First-principles data

Formula; System; Functional; Remark; Result
amorphous InGaZnO4 quenched at 270 K/ps; "O atom (bonded to 1 In and 3 Zn; 3.99 Å from the defect) at an O vacancy holding two H (charge +2; as one H on metal and a hydroxyl; the missing O was bonded to 3 Zn; nearest metals Zn at 1.8 Å, Zn at 2.2 Å, Zn at 2.5 Å, Zn at 3.2 Å and In at 3.7 Å)"; r²SCAN; "such values missed their lab check; a learned potential made the glass"; "nuclear quadrupole coupling constant C_Q of ¹⁷O -0.97 MHz; electric field gradient asymmetry parameter 0.80"
clean TiN(100); "reaction [CH3S]* + Ru(tmm)(CO)3 → [CH3S]Ru(tmm)(CO)2* + CO (Ru(tmm)(CO)3 = tricarbonyl(trimethylenemethane)ruthenium) at a full inhibitor layer of methanethiol (bound by MeSH → CH3S* + ½ H2; 6.2 per nm²), less one molecule per cell,, 1.78 nm² cell"; optB88-vdW//r2SCAN+rVV10; "not checked against measurements; an unconfirmed saddle"; "ΔETS (vs. separated reactants) 1.31 eV; activation energy from the adsorbed state 1.73 eV"
Mo(CO)6 adsorbed on α-cristobalite SiO2(101) with 2.4 OSiMe3 and 2.4 OH per nm²; coverage 0.61 per nm², intact; RPBE-D3//r2SCAN+rVV10; "not checked against measurements; one of several forms of this termination"; Ead (negative values indicate attraction to the surface) -0.51 eV
H-transfer step from adsorbed COH to the Ir(111) surface, COH* → CO* + H*; -; optB88-vdW//rev-vdW-DF2; not checked against measurements; ΔEr (each adsorbed species calculated separately) -0.80 eV
loss of H⁺ from gas-phase RhH(CO)4⁺ leaving neutral Rh(CO)4; -; ωB97M-V//ωB97X-D3(BJ); not checked against measurements; ΔE of dissociation at 0 K 8.44 eV
Y(EtCp)3 adsorbed on hydroxylated α-Al2O3(0001), with 15.3 bridging OH per nm²; coverage 0.73 per nm², intact; r2SCAN+rVV10; -; "deformation energy of the surface 0.02 eV; adsorbate contribution to the deformation energy 0.13 eV; E_int between the deformed adsorbate and surface -1.20 eV; E_ads,nl (nonlocal dispersion part of the adsorption energy) -0.79 eV"
CNH adsorbed on the Ru (10-15) facet; -; rev-vdW-DF2; this method missed its lab check; formation energy relative to CH4(g), NH3(g) and H2(g) 0.30 eV
Ru-site Al in the asymmetrical (1 -4 1)/(-11 -4 5) GB (Σ27, 35.4°) of RuAl with the CsCl structure; lowest arrangement found, 7.06 antisite atoms per nm²; RPBE; "not checked against measurements; a lower structure may exist; may depend on the cell's size"; ⟨E_seg⟩ per antisite atom (bulk RuAl substitutional reference, negative if bound) -0.79 eV
clean Si-Co-Si trilayer-terminated CoSi2(111); "surface Co atom (bonded to 7 Si, and to N of the adsorbate; 0.6 Å below the adsorbate-free surface's top heavy atom) beside intact adsorbed Co(CO)3(NO), coverage 0.91 per nm²"; PBEsol ΔSCF on r2SCAN+rVV10 geometries; "its lab check passed, but had no case like this; its calibration, in a metal, may not carry over; at best metastable, as a reacted form is lower"; Fermi-referenced Co 2p3/2 XPS binding energy calibrated to a single measured peak 778.62 eV
free-standing HfO2 slab (parent phase: polar orthorhombic Pca21, orientation: (101), cation layers: 8); polar axis c, at +1.5% biaxial strain, with 1 × (OH⁻ added on the positive face and H⁺ added on the negative face) per 37 Å² cell; HSE06 on r2SCAN+rVV10 geometries; "this method missed its lab check; sensitive to the arrangement of H; the k-mesh can miss a band edge"; "E_vac − E_VBM(bulk) at the positive polar surface 8.43 eV; bulk-based ionization potential (IP) of the negative polar face 6.59 eV"
Si(111), with one F on each top Si atom; "Cl atom (in Cl3Hf; bonded to Hf; one of 3 alike) of reacted HfCl4 (split into Cl3FHf (with F from the slab, on F) and Cl (on Si)), coverage 0.87 per nm²"; r2SCAN on r2SCAN+rVV10 geometries; "an idealized termination; other products may be lower"; "Bader charge on Cl in the ground state -0.57 e; final-state Bader charge of Cl, including the core-hole charge 0.13 e; increase in the adsorbate's Bader electron population with the core hole (an overestimate of the charge transfer) 0.14"
vacuum-separated ZrO2 (010) slab containing 6 cation layers and constructed from the monoclinic structure (space group P21/c); with 1 H2O taken up on each face per 27 Å² cell; r2SCAN+rVV10; "not checked against measurements; sensitive to the arrangement of H"; "average bond length in cation layer 1 from the surface with the higher vacuum level 2.125 Å; average bond length in cation layer 2 from the surface with the higher vacuum level 2.141 Å; average bond length in cation layer 3 from the surface with the higher vacuum level 2.144 Å; average bond length in cation layer 4 from the surface with the higher vacuum level 2.144 Å; average bond length in cation layer 5 from the surface with the higher vacuum level 2.140 Å; average bond length in cation layer 6 from the surface with the higher vacuum level 2.132 Å"
reaction MoO2Br2(g) + 10 SiH3Cl(g) → MoSi2(s) + SiBr2(g) + 5 SiCl2(g) + 2 SiO(g) + 15 H2(g); -; CCSD(T) with measured sublimation enthalpies and rev-vdW-DF2's formation energy of the solid; -; reaction enthalpy ΔH at T = 298 K 7.36 eV
wurtzite beryllium oxide; F-for-O substitution, charge +1, no free-carrier scattering, 1e20 defects/cm³; HSE06 (partly with r2SCAN force constants) + T-matrix and Boltzmann transport; the same calculation in r2SCAN missed its lab check on dopants that give free carriers; "average phonon-defect scattering rate at 3 THz due to the mass difference only 0.0052 ns⁻¹; average phonon-defect scattering rate at 4 THz due to the mass difference only 0.017 ns⁻¹; average phonon-defect scattering rate at 6 THz due to the mass difference only 0.098 ns⁻¹; average phonon-defect scattering rate at 8 THz due to the mass difference only 0.39 ns⁻¹; average phonon-defect scattering rate at 12 THz due to the mass difference only 3.2 ns⁻¹; average phonon-defect scattering rate at 16 THz due to the mass difference only 3.7 ns⁻¹"
O-transfer step from adsorbed CH3O to the Mo(111) surface, CH3O* → CH3* + O*; -; RPBE//rev-vdW-DF2; not checked against measurements; ΔEr (each adsorbed species calculated separately) -0.76 eV
InF3(01-12); reaction InBr* + F* + SiBr4(g) → InBr2* + SiFBr3(g) at a top In atom (originally bonded to 6 F), 1.17 nm² cell; HSE06-D3(BJ)//r2SCAN+rVV10; "not checked against measurements; a state may be metastable"; reaction energy of ligand uptake -0.61 eV